Simulation summary

We ran r2SCAN+rVV10 on the reaction InCl3(g) → InCl2* + Cl* (dissociative adsorption; the two halves go to neighbouring atoms of two dimers in one row) at whichever two nearby dimer atoms give the lowest path (bare Si and bare Si) on clean Si(001)-(2×1) surface (2.36 nm² cell) (remark: other bonds change too; the saddle covers only a later part of the step; the saddle may be that of another motion) and found that its zero-point correction to the activation barrier (from the start of the path) is 0.00 eV and its zero-point correction to the transition-state energy (relative to the separated reactants) is 0.04 eV.
When B at the Ir(111)/TiN(111) coincidence interface with Ti-terminated TiN (most stable site, one solute atom per 1.02 nm², matched at 16:13 surface cells, rotated by 13.9°, TiN strained by 0.8% and 0.8%) is calculated with r2SCAN (remark: an idealized interface, with no sites tried inside the TiN), the shortest B-Ir distance from the solute is 2.00 Å, the shortest B-Ti distance from the solute is 2.22 Å, the Bader charge of the B solute is -0.12 e, the Hirshfeld magnetic moment of the B solute is 0.00 μB and the Voronoi volume of the B solute is 10.0 Å³.
When SrTiO$_3$ (perovskite) ((110) film clamped to the lattice of LaNiO3, space group Imm2, pseudocubic axes a ≤ b, single domain at 0 K and fixed strain) is calculated with r2SCAN+rVV10 with PBEsol's Born charges and ε∞ (remark: this method missed its lab check; a very soft mode makes the permittivity uncertain normal to the film; functionals disagree over twofold along one direction; functionals disagree on whether it's polar; the cell is polar, so this may be a frozen ferroelectric's response; omits the quantum motion that keeps real SrTiO3 non-polar), the lowest principal static permittivity is 97.6, the middle principal static permittivity is 417 and the highest principal static permittivity is 1400.
When rutile TiO$_2$ ((100) film at -2% biaxial strain, space group Pnnm) is calculated with PBEsol (remark: not checked against measurements), the lowest zone-center optical phonon (24-atom cell, no LO-TO splitting) is 29 cm-1 and the highest zone-center optical phonon (24-atom cell, no LO-TO splitting) is 804 cm-1.
When the CF$_2$Cl + CF$_2$Cl dissociation channel of the isolated CF$_2$ClCF$_2$Cl molecule (parent molecule: 1,2-dichlorotetrafluoroethane) is calculated with B2GP-PLYP-D3(BJ)//ωB97X-D3(BJ) (remark: not checked against measurements), the bond dissociation energy at 0 K is 3.66 eV.
When brittle cleavage parallel to the (10$\bar{1}$1) crystallographic plane of SiO$_2$ (space group P3$_1$21, #152) (α-quartz structure, a corrugated cut whose sides interlock by 0.76 Å, with O outermost on both sides) is calculated with r2SCAN (remark: the electronic state may change as the cut opens; this cut was chosen for its relaxed work, and a flat one may break fewer bonds; the indices depend on the axes' setting, which may be turned 180° about c from the usual one), the rigid separation energy (at a rigid opening of 1.05 Å) is 3.941 J/m², the rigid separation energy (at a rigid opening of 1.4 Å) is 4.976 J/m², the rigid separation energy (at a rigid opening of 1.9 Å) is 5.728 J/m², the rigid separation energy (at a rigid opening of 2.6 Å) is 5.985 J/m², the rigid separation energy (at a rigid opening of 3.6 Å) is 6.311 J/m² and the rigid separation energy (rigidly separated, far apart) is 6.106 J/m².
When the reaction Mo(CO)6 → MoC6O6(NH2)* (in which the surface's Si-N bond parts, with what it took from the surface in brackets) at a full inhibitor layer of butyltrihydroxysilane (bound by Si(nBu)(OH)3 + NH2* → SiC4H11O3* + NH3; 3.4 per nm²) on non-crystalline Si$_3$N$_4$ with 4.3 surface NH$_2$ and 4.3 surface NH per square nanometer (1.16 nm² cell) is calculated with optB88-vdW//r2SCAN+rVV10 (remark: not checked against measurements; from a constrained structure, not a true saddle; its edge-sharing tetrahedra may be unusually reactive; one patch of a glass that a learned potential made; the slab has a lower form), the transition-state energy (relative to the separated reactants) is 3.75 eV, the activation barrier (from the adsorbed state) is 4.44 eV and the shift of the transition-state energy by the inhibitor (inhibited less uninhibited surface, each at its best site) is 2.84 eV.
When an O vacancy near the interface of amorphous HfO2 on amorphous SiO2 (0.3 Å into the amorphous HfO2 from interface 1) is calculated with HISS (remark: one site in one model; shallow levels aren't counted; a lower structure may be missing), the stable charge with the Fermi level at the VBM of amorphous HfO2 is 2 e and the stable charge with the Fermi level at the CBM of amorphous HfO2 is 0.00 e.